Calculated properties

Q: What does r²SCAN give for a (010)-oriented O4 Ti1 V1 surface (space group #11) (film 9.2 angstroms in thickness)?
A: The electron affinity (EA) is 4.81 eV.

Q: What does HSE12 give for a (001)-oriented Fe1 S1 Se1 surface (space group #198) (film 11.0 angstroms in thickness)?
A: The electron affinity (EA) is 3.27 eV.

Q: What does r²SCAN+D3(BJ)-ATM give for a (010)-oriented O3 Si1 Sr1 surface (space group #33) (film 16.9 angstroms in thickness)?
A: The electron affinity (EA) is 1.14 eV.

Task: estimate the PBEsol+D3(BJ) result for an ultrathin sheet of Ca1 I2 (space group #166) (layer count 2).
Answer: electron affinity (EA) 2.89 eV

Q: What does PBEsol give for a (010)-oriented ordered K<sub>0.6</sub>Na<sub>0.4</sub>I surface (space group #71) (film 3.4 angstroms in thickness)?
A: The electron affinity (EA) is 1.82 eV.

Q: What does LDA give for a (11-20)-oriented CaAl2Si2-type BaMg<sub>2</sub>As<sub>2</sub> surface (film 6.7 angstroms in thickness)?
A: The electron affinity (EA) is 3.07 eV.

Task: estimate the r²SCAN result for a (100)-oriented ordered BaSe<sub>0.5</sub>Te<sub>0.5</sub> surface (space group #59) (film 11.9 angstroms in thickness).
Answer: electron affinity (EA) 2.27 eV

Task: estimate the HSE06 result for a (11-20) thin film of C1 Mg1 N2 (t ≈ 8 Å, outermost Mg atoms replaced with Zn).
Answer: electron affinity (EA) 2.00 eV

Task: estimate the PBEsol result for the (100) surface of Ga4GeSb2Te (space group I-42m) (12.1 Å film).
Answer: electron affinity (EA) 3.96 eV

Task: estimate the TASK result for the (11-20) surface of MgCdS2 (space group R3m) (6.1 Å film).
Answer: electron affinity (EA) 2.36 eV

Task: estimate the PBEsol result for a (100)-oriented Be1 C1 N2 surface (space group #119) (film 14.8 angstroms in thickness).
Answer: electron affinity (EA) 2.44 eV

Task: estimate the HSE06 result for a (010)-oriented ordered In<sub>0.8</sub>Ga<sub>0.2</sub>P<sub>0.8</sub>As<sub>0.2</sub> surface (space group #44) (film 4.1 angstroms in thickness).
Answer: electron affinity (EA) 3.57 eV

Q: What does optB88-vdW give for an ultrathin sheet of I2 Sn1 (space group #12) (layer count 2)?
A: The electron affinity (EA) is 4.08 eV.

Task: estimate the HSE06 result for a (11-20)-oriented Ge1 In2 S1 Te2 surface (space group #156) (film 6.2 angstroms in thickness).
Answer: electron affinity (EA) 3.95 eV

Q: What does GAM give for a (010)-oriented Ge1 Si1 Sn1 surface (space group #74) (4.2 Å film with H-terminated surfaces)?
A: The electron affinity (EA) is 3.35 eV.

Task: estimate the PBEsol result for a (010)-oriented ordered PbS<sub>0.25</sub>Se<sub>0.75</sub> surface (space group #12) (film 4.3 angstroms in thickness).
Answer: electron affinity (EA) 3.24 eV

Q: What does r²SCAN give for a (100)-oriented ordered YAs<sub>0.2</sub>Sb<sub>0.8</sub> surface (space group #139) (film 4.3 angstroms in thickness)?
A: The electron affinity (EA) is 3.58 eV.

Q: What does PBEsol give for a (100)-oriented Ag1 La1 Se3 Sr1 surface (space group #11) (film 7.6 angstroms in thickness)?
A: The electron affinity (EA) is 3.75 eV.

Q: What does r²SCAN give for a (010)-oriented As1 Fr1 Li2 surface (space group #59) (film 17.6 angstroms in thickness)?
A: The electron affinity (EA) is 1.80 eV.

Q: What does optB86b-vdW give for a (110)-oriented O2 Pb1 surface (space group #12) (film 8.8 angstroms in thickness)?
A: The electron affinity (EA) is 6.59 eV.

Task: estimate the LDA result for the (11-20) surface of YAgSe2 (space group P-3m1) (12.1 Å film).
Answer: electron affinity (EA) 4.14 eV

Q: What does PBEsol give for a (11-20)-oriented Ca1 Hf1 N2 surface (space group #166) (film 11.4 angstroms in thickness)?
A: The electron affinity (EA) is 2.53 eV.

Q: What does r²SCAN give for the (11-20) surface of InBSb2 (space group P3m1) (8.1 Å film)?
A: The electron affinity (EA) is 4.25 eV.

Q: What does r²SCAN+D3(BJ) give for an ultrathin sheet of I6 Sn1 Sr2 (space group #12) (layer count 2)?
A: The electron affinity (EA) is 3.52 eV.

Task: estimate the PBEsol result for a neutral vacant Se site (Va<sub>Se</sub>) (site 1 of 2) in a sheet of Bi1 H1 O6 Se2 (supercell of 30 atoms) (remark: doubtful).
Answer: electron affinity (EA) 4.59 eV

Task: estimate the HSE06 result for a (11-20)-oriented Al1 N2 Ta1 surface (space group #156) (film 9.3 angstroms in thickness) (remark: doubtful).
Answer: electron affinity (EA) 2.87 eV

Task: estimate the HISS+SOC result for a (001)-oriented Na4 O5 U1 surface (space group #87) (film 9.2 angstroms in thickness).
Answer: electron affinity (EA) 1.03 eV

Task: estimate the HSE12 result for a (100)-oriented Eu1 F1 Sb1 Zn1 surface (space group #129) (film 8.5 angstroms in thickness) (remark: doubtful: this k-mesh is coarse for a metal).
Answer: electron affinity (EA) 2.33 eV

When Te (P3121) is measured, the electron affinity is 4.6 eV.
Q: What does TASK give for a (010)-oriented Te surface (space group #19) (film 17.0 angstroms in thickness)?
A: The electron affinity (EA) is 4.02 eV.

Task: estimate the SG4 result for a (11-20)-oriented Bi1 K1 S1 Te1 surface (space group #160) (film 8.6 angstroms in thickness).
Answer: electron affinity (EA) 2.59 eV

Task: estimate the r²SCAN result for a (110)-oriented Mg3 Pb4 Se7 surface (space group #12) (film 8.0 angstroms in thickness).
Answer: electron affinity (EA) 3.04 eV

Q: What does HISS give for a (001)-oriented Sc1 Se2 surface (space group #12) (film 10.4 angstroms in thickness)?
A: The electron affinity (EA) is 3.87 eV.